First-principles data

1. reaction Rh(cod)(Cp)* → Rh(cyclo[CH2CH2CHCHCH2CHCHCH])(Cp)* + H* on Rh(211) precovered with 7.3 CO per nm², 1.78 nm² cell, cod: 1,5-cyclooctadiene: rev-vdW-DF2 (remark: this method missed its lab check on clean surfaces' barriers; the barrier may be far too high, as the path may not begin at the reactant's lowest pose) energy of the activated complex relative to the reactant in the gas phase -1.17 eV, transition-state destabilisation relative to the clean surface, both energies referenced to the gas (positive = less stable) 1.57 eV
2. reaction Ru(C2H5)Cp(CO)2* → Ru(C2H5)Cp(CO)* + CO* on Ru(0001) precovered with 3.1 C2H5 per nm², 1.59 nm² cell: rev-vdW-DF2 (remark: this method missed its lab check on clean surfaces' barriers; the barrier may be too high, as the path starts above the reactants' lowest state; any barrier to entering the layer is left out) energy of the activated complex relative to the reactant in the gas phase -2.16 eV
3. the reaction MoCp2Cl2* → Mo(cyclo[CCHCHCHCH])CpCl2* + H* on Mo(110) precovered with 11.4 H per nm², 1.75 nm² cell: rev-vdW-DF2 (remark: this method missed its lab check on clean surfaces' barriers; any barrier to entering the layer is left out) energy of the activated complex relative to the reactant in the gas phase -1.31 eV